Calculated properties

Within GW (G0W0@r2SCAN), a neutral sulfur antisite on the selenium site (SSe) in SrCaSSe [R3m, no. 160] (28-site supercell) is found to have a calculated widest band gap in the vicinity of the Fermi level of 3.937 eV and a calculated occupied-unoccupied gap of 3.937 eV.

Sodium on the vanadium site (Na_V) in ZnV2O4 [I41/amd, no. 141] (1 of 8 replaced) was studied in HSE (remark: not the ground state), where its DOS within ~0.4 eV of EF equals 0.002 states/eV per atom, its M_tot per cell equals 12 Bohr magnetons and its largest local spin magnetic moment μ_spin equals 1.631 Bohr magnetons.

YScN2 (10-10) [R-3m, no. 166] (5.7 Å thick film) was studied in r²SCAN, where its mean NN distance equals 2.071 Å, its height difference between the highest and lowest nuclei in the film equals 4.821 Å and its closest atom–atom distance equals 1.963 Å.

Yttrium on the barium site (YBa) in BaRh3Ge2 [P6/mmm, no. 191] (1 of 6 replaced) was studied in GGA-PBEsol, where its substitution energy equals -0.64 eV.